Task: estimate the optB88-vdW result for I2 Mo1 P2 W1 (space group Pmc2₁, #26) (biaxially strained by -3% in the (010) plane).
Answer: DOS near EF (about ±0.4 eV) 0.604 states/eV per atom

Task: estimate the rSCAN result for Al10 Co2 Cu2 Ir1 (space group P4mm, #99) (biaxially strained by +2% in the (001) plane).
Answer: DOS near EF (about ±0.4 eV) 0.406 states/eV per atom

Task: estimate the vdW-DF2 result for Al9 Sr5 (space group R3̄m, #166) (biaxially strained by -2% in the (0001) plane).
Answer: DOS near EF (about ±0.4 eV) 0.459 states/eV per atom

Task: estimate the PW91 result for WS3 (space group P6/mmm).
Answer: DOS near EF (about ±0.4 eV) 0.518 states/eV per atom

Task: estimate the SCAN result for Sr3Ir2O7 (space group I4/mmm).
Answer: DOS near EF (about ±0.4 eV) 0.503 states/eV per atom

Task: estimate the TPSS result for Al4 C5 Zr2 (space group R3̄m, #166) (biaxially strained by +1.5% in the (0001) plane).
Answer: DOS near EF (about ±0.4 eV) 0.170 states/eV per atom

Task: estimate the DFT-PBE result for Nb1 Re3 S4 Se4 (space group P3m1, #156).
Answer: DOS near EF (about ±0.4 eV) 0.738 states/eV per atom

Task: estimate the DFT-r2SCAN result for N2 Ta1 V1 (space group P3m1, #156) (-3% strain along the [0001] axis, no transverse cell relaxation).
Answer: DOS near EF (about ±0.4 eV) 0.518 states/eV per atom and σ_uniaxial (tensile > 0) -21.00 GPa

Q: What does RPBE give for Hf2ZrVSe8 (space group P-3m1)?
A: The DOS near EF (about ±0.4 eV) is 0.320 states/eV per atom, the spin polarization near EF is 61.65 % and the largest local magnetic moment (spin contribution) is 1.627 μB.

Task: estimate the DFT-r2SCAN result for Nb3 O8 Ti1 (space group Immm, #71).
Answer: DOS near EF (about ±0.4 eV) 0.348 states/eV per atom

Q: What does SCAN give for ZrPt7Si8 (space group Pm)?
A: The DOS near EF (about ±0.4 eV) is 0.326 states/eV per atom.

Q: What does DFT (LDA) give for Hf2TaC3 (space group C2/m) (C2/m order with 50% unlike pairs)?
A: The DOS near EF (about ±0.4 eV) is 0.222 states/eV per atom.

Q: What does PBE+D3(BJ) give for Pt1 S1 Se1 (space group P3m1, #156) (P3m1 site ordering, fraction of unlike pairs = 20%)?
A: The DOS near EF (about ±0.4 eV) is 0.199 states/eV per atom and the energy measured from that of the P3m1 ordering with an unlike-pair fraction of 60% is 2.746 meV per atom.

Task: estimate the DFT-PBEsol result for ZrCo6Ge3Si3 (space group P-6m2).
Answer: DOS near EF (about ±0.4 eV) 0.684 states/eV per atom

Task: estimate the PW91 result for Al1 C4 Si1 Ti6 (space group P6̄m2, #187).
Answer: DOS near EF (about ±0.4 eV) 0.322 states/eV per atom

Q: What does DFT-PBE give for Hf4 Si5 Ti4 (space group Cmmm, #65) (biaxially strained by +1.5% in the (001) plane)?
A: The DOS near EF (about ±0.4 eV) is 0.905 states/eV per atom, the energy relative to the unstrained structure is 4.189 meV per atom and the average in-plane stress (σxx + σyy)/2 (tensile > 0) is 2.422 GPa.

Task: estimate the rev-vdW-DF2 result for Nb1 S8 W3 (space group Pmm2, #25) (lattice fixed to that of NbW₃Se₈) (remark: doubtful).
Answer: DOS near EF (about ±0.4 eV) 0.224 states/eV per atom

Task: estimate the DFT (LDA) result for Al8 Mn4 Zr1 (space group I4/mmm, #139) (external pressure of 8 GPa).
Answer: DOS near EF (about ±0.4 eV) 0.588 states/eV per atom

Task: estimate the DFT-PBEsol result for Al1 N3 Zr2 (space group I4/mmm, #139).
Answer: DOS near EF (about ±0.4 eV) 0.175 states/eV per atom

Q: What does optB88-vdW give for Mo1 N2 W1 (space group Cc, #9) (biaxially strained by +1.5% in the (010) plane)?
A: The DOS near EF (about ±0.4 eV) is 0.361 states/eV per atom.

Task: estimate the DFT-PBE result for Lu1 Re6 Sn6 (space group P6/mmm, #191).
Answer: DOS near EF (about ±0.4 eV) 0.793 states/eV per atom

Q: What does DFT-PBE give for PbSi3C2Ge2 (space group Pm) (+1% uniaxial strain along [001])?
A: The DOS near EF (about ±0.4 eV) is 0.202 states/eV per atom.

Q: What does DFT-PBE give for Fe1 Ni1 Sn2 (space group P6/mmm, #191) (external pressure of 3 GPa)?
A: The DOS near EF (about ±0.4 eV) is 0.715 states/eV per atom, the spin polarization near EF is -20.56 % and the largest local magnetic moment (spin contribution) is 1.745 μB.

Task: estimate the DFT-PBEsol result for NiPt6Si (space group P4/mmm).
Answer: DOS near EF (about ±0.4 eV) 1.119 states/eV per atom